At the r2SCAN+rVV10 level, a gain peak (mostly the O-H stretch of OH bonded to Si) in the infrared difference spectrum (after less before, reacting groups only, field normal to the surface, 20 cm-1 line width) of the step (O)2Hf(NEtMe)2* + H2O → (O)2Hf(NEtMe)(OH)* + HNEtMe (earlier: Hf(NEtMe)4 binds at O-H and loses NEtMe as HNEtMe, then the grafted group loses NEtMe as HNEtMe to another O-H) on amorphous SiO2 slab bearing 4.1 OH per square nanometer of surface (computational cell 1.5 nm² in area) (remark: such values missed their lab check in r2SCAN+rVV10; one small patch, and a learned potential made the glass; the product may have lower forms) shows a harmonic wavenumber of 3807 cm-1.